## (100) orthorhombic HfCa₂O₄ surface [Pbca]
DFT-r2SCAN results
surface energy: 1.11 J/m2

## tetragonal Rb₄OBr₂ [I4/mmm]
r2SCAN+rVV10 results
energy of formation: -1.62 eV/atom

## tetragonal NbAcO₄ [I4₁/a]
r2SCAN+rVV10 results
shear modulus: 32 GPa
Young's modulus: 88 GPa

## monoclinic CoMn₁₅Ca₈Sb₁₆ [Cm]
r2SCANh results
largest atomic moment: 4.43 μB
magnetisation: 0.09 T

## CoAsS [Pca21]
DFT-HSE06 results
calculated band gap: 1.77 eV
experiment: band gap 0.6 eV (cobaltite, 298 K)

## monoclinic SnHgAg₂Te₂S₂ [C2]
DFT-HSE06 results
calculated least direct gap: 0.83 eV
calculated band gap with spin-orbit coupling: 0.71 eV

## rhombohedral Ge₃As₂Se₆ [R3̄m]
G₀W₀@r2SCAN results
calculated band gap by G0W0: 0.51 eV

## (211) cubic ZnCu₂Zr surface [Fm3̄m]
DFT-r2SCAN results
work function: 4.04 eV

## monoclinic Zr₅ScN₆ [C2/m], single platinum impurity atom
DFT-r2SCAN results
heat of solution of Pt: 2.09 eV
heat of solution of Pt at saturation: 2.95 eV
change of volume by one atom of Pt: 17.3 Å³

## orthorhombic Al₄InSb₅ [Imm2]
QSGW results
calculated band gap: 2.03 eV

## rhombohedral AlZn₄ [R3̄m]
DFT-r2SCAN results
shear modulus: 17 GPa
Young's modulus: 49 GPa

## (101̄) monoclinic Sc₆TeSe₅ surface [C2/m]
DFT-r2SCAN results
adsorption energy of whole H2 in r2SCAN: -0.16 eV

## (100) cubic Pt₅AgS₈ surface [F4̄3m], alternative slab cut
DFT-r2SCAN results
surface energy: 0.57 J/m2

## (111) orthorhombic TaSi surface [Cmcm]
DFT-r2SCAN results
work function: 4.46 eV

## Ca4RhZn [C2/c]
DFT-r2SCAN results
shear modulus: 12 GPa
Young's modulus: 32 GPa

## Tl24Hg7SnBr40 [I-4m2], (103) surface
DFT-r2SCAN results
remark: perhaps lowered by a distortion
surface energy: 0.12 J/m2